First-principles data

We ran LDA on orthorhombic TaNb2N3 (space group Pmn2_1, no. 31) ((001) biaxial strain, ε = +1.6%) and found that its density of states within about 0.4 eV of the Fermi level is 0.105 states/eV per atom.
When monoclinic Nb6C5 ((001) biaxial strain, ε = -1.2%) is calculated with PBEsol, the density of states within about 0.4 eV of the Fermi level is 0.334 states/eV per atom, the energy relative to the unstrained cell is 5.986 meV/atom and the mean in-plane stress, positive in tension is -6.344 GPa.
We ran PBEsol on TaW3C2 (space group P63/mmc) (at 4 GPa) and found that its density of states within about 0.4 eV of the Fermi level is 0.660 states/eV per atom.
We ran LDA on orthorhombic LiFeNbO4 (space group Imma, no. 74) (+1.2% uniaxial strain parallel to [100]) (remark: doubtful) and found that its density of states within about 0.4 eV of the Fermi level is 0.375 states/eV per atom and its spin polarisation near the Fermi level is -76.68 %.
We ran optB88-vdW on trigonal W3VS2Se6 (space group P3m1, no. 156) and found that its density of states within about 0.4 eV of the Fermi level is 0.152 states/eV per atom, its spin polarisation near the Fermi level is -16.47 % and its largest spin moment on one atom is 0.834 μB.
When W3MoB8 (space group P3m1) is calculated with r2SCAN, the density of states within about 0.4 eV of the Fermi level is 0.264 states/eV per atom.
We ran LDA on Ni3S4 (space group Fd-3m) and found that its density of states within about 0.4 eV of the Fermi level is 0.626 states/eV per atom.
We ran vdW-DF-cx on ZrTiN2 (space group C2/m) (-4.5% uniaxial strain along [001], other dimensions held) and found that its density of states within about 0.4 eV of the Fermi level is 0.367 states/eV per atom.